[r2SCAN meta-GGA] Al5Ni3Mn2 (#12): formation energy from the elements = -0.46 eV atom⁻¹
[r2SCAN meta-GGA] ThAl2La6SrN6 (#38): formation energy from the elements = -1.23 eV atom⁻¹
[HSE06 hybrid DFT] CuVO3 (C2/m): formation energy from the elements = -1.80 eV atom⁻¹
[r2SCAN+U] W12Y11SbO48 (#1): formation energy from the elements = -2.81 eV atom⁻¹
[r2SCAN meta-GGA] CaGeSCl (P-3m1): formation energy from the elements = -1.70 eV atom⁻¹
[r2SCAN meta-GGA] WAcO4Cl (#12): formation energy from the elements = -2.89 eV atom⁻¹
[r2SCAN meta-GGA] Li3Zn4NbSe4S4 (P-4): formation energy from the elements = -1.02 eV atom⁻¹
[r2SCAN meta-GGA] manganese (#217): formation energy from the elements = 0.12 eV atom⁻¹; vs observed: Mn (β, P4332): formation enthalpy 2 kJ/mol (298 K)
[r2SCAN meta-GGA] ditantalum silicide (#129), non-spin-polarized: formation energy from the elements = -0.25 eV atom⁻¹; vs observed: Ta2Si (tetragonal, I4/mcm): formation enthalpy -125.6 kJ/mol
[r2SCAN meta-GGA] Nb3Zr13N16 (#187): formation energy from the elements = -1.79 eV atom⁻¹
[r2SCAN meta-GGA] Ac3AsS2 (#139): formation energy from the elements = -2.14 eV atom⁻¹
[r2SCAN+rVV10] Al4SnTe4 (I-4): formation energy from the elements = -0.40 eV atom⁻¹
[HSE06+D3] TlPbHgIn5(OH)16F8 (P-1): formation energy from the elements = -1.43 eV atom⁻¹
[r2SCAN meta-GGA] NaGdI4 (P2/c): formation energy from the elements = -1.57 eV atom⁻¹
[r2SCAN+U] FeOF (Pnma): formation energy from the elements = -2.10 eV atom⁻¹
[r2SCAN meta-GGA] Nb4SrNa3O12 (#105): formation energy from the elements = -2.85 eV atom⁻¹